First-principles data

Compound	Symmetry	System	Method	Remark	CBM depth below vacuum [eV]	lab value
triclinic SnHf3Sr4O12(001) slab	P-1	top layer Sr2O2, then 2 O and 2 Hf, from the bulk band edges	DFT-r2SCAN	-	-0.6	-
monoclinic AuAgCl4(112) slab	C2/c	top layer Cl, then Cl, from the bulk band edges	r2SCAN+rVV10	-	6.3	-
monoclinic RuLuCa2O6(010) slab	P21/c	top layer O, then O and Ca, from the bulk band edges	DFT-r2SCAN	-	4.6	-
tetragonal Bi2TbO4Br(114) slab	P4/mmm	top layer BiO2, then TbBr, from the bulk band edges	DFT-r2SCAN	4f levels left out	3.9	-
tetragonal MoCrO4F(001) slab	P4/nmm	top layer CrO4F, then 2 Mo, from the bulk band edges	DFT-HSE06	-	4.2	-
LaNiBi	F-43m	(100) surface, ending in Ni over LaBi, from the bulk band edges	DFT-HSE06	-	3.3	-
tetragonal InFe2CuSe4(112) slab	I-42m	top layer CuFe2In, then Se, from the bulk band edges	DFT-HSE06	-	3.5	-
2H-SiC(11-20) slab	-	top layer SiC, then SiC, from the bulk band edges	DFT-r2SCAN	-	3.2	SiC (4H, P63mc): electron affinity 3.7 eV
trigonal BiSiTe3(10-13) slab	P-31m	top layer Te, then Te, a half layer of Si2Te2, Bi, Te and Te, from the bulk band edges	r2SCAN+rVV10	-	4.1	-
monoclinic Co2O3H3Cl(31-1) slab	C2/m	top layer Co2O4H4, then OHCl, from the bulk band edges	DFT-HSE06	-	1.8	-
monoclinic GaTlI4(100) slab	P21/c	top layer 2 I, then Tl, from the bulk band edges	r2SCAN+rVV10	-	3.6	-
double perovskite MoCaBa2O6(100) slab	-	top layer CaMoO4, then O, from the bulk band edges	DFT-HSE06	-	2.9	-
monazite-type YPO4(001) slab	-	top layer O, then 2 O, from the bulk band edges	DFT-r2SCAN	-	1.8	-
rhombohedral AlFeF6(01-12) slab	R-3	top layer F, then 2 F, from the bulk band edges	DFT-HSE06	-	7.1	-
orthorhombic PdMg2O4(010) slab	Cmmm	top layer O, then 2 Mg, from the bulk band edges	DFT-r2SCAN	-	3.7	-
rhombohedral CdK4Cl6(10-11) slab	R-3c	top layer Cl, then a half layer of K and K, from the bulk band edges	r2SCAN+rVV10	-	1.5	-
CsHSO4	P21/c	(100) surface, ending in O over O and Cs, from the bulk band edges	DFT-HSE06	-	0.8	-
tetragonal SnZnAg2S4(001) slab	I-42m	top layer a half layer of Ag, then 2 S, from the bulk band edges	DFT-HSE06	-	4.2	-
monoclinic W2SrO6(001) slab	C2/m	top layer a half layer of Sr, then 3 O, from the bulk band edges	r2SCAN+U	-	1.0	-
monoclinic IrRuBiBa3O9(110) slab	Cc	top layer BaBi0.5 (out of Ba2Bi2), then O and 2 O, from the bulk band edges	DFT-HSE06	-	2.3	-
monoclinic PdN2O6(100) slab	P21/c	top layer a half layer of O, then O, from the bulk band edges	DFT-HSE06	-	4.8	-
rhombohedral CoBa2B6O12(01-12) slab	R-3	top layer O (out of BO), then Ba, B (out of BO) and O, from the bulk band edges	r2SCAN+U	-	1.9	-
monoclinic PdSO4(001) slab	C2/c	top layer a half layer of Pd, then O, from the bulk band edges	DFT-r2SCAN	-	5.9	-
Zr2(PO4)2(SeO4)	Cc	(001) surface, ending in ZrO over O, from the bulk band edges	DFT-HSE06	-	3.7	-
tetragonal Cu2Ca3O4Cl2(001) slab	I4/mmm	top layer Cl, then Ca, from the bulk band edges	DFT-HSE06	-	4.1	-
tetragonal BiGaPd2Zr2(101) slab	I-42d	top layer a half layer of Pd, then ZrBi, Pd and ZrGa, from the bulk band edges	DFT-r2SCAN	-	3.6	-
Ba3Ti2S7	I4/mmm	(001) surface, ending in S over Ba, from the bulk band edges	DFT-HSE06	-	3.7	-
tetragonal TiCsF4(100) slab	P4/nmm	top layer F, then TiF, from the bulk band edges	r2SCAN+U	-	2.9	-
rhombohedral Pt2CaSr7O12(02-21) slab	R32	top layer O (out of Sr2O2), then O and Sr, from the bulk band edges	DFT-HSE06	-	1.2	-
hexagonal AgBaSb(0001) slab	P63/mmc	top layer a half layer of Ba, then AgSb, from the bulk band edges	r2SCAN+rVV10	The ionisation energy lies outside the usual range, so it may be wrong	0.9	-
tetragonal Ba5Sb2OSe(001) slab	P4/mmm	top layer Ba, then Sb, from the bulk band edges	r2SCAN+rVV10	-	2.3	-
tetragonal Sn2CdMgP4(001) slab	I-4	top layer a half layer of P, then MgSn, from the bulk band edges	DFT-HSE06	-	4.1	-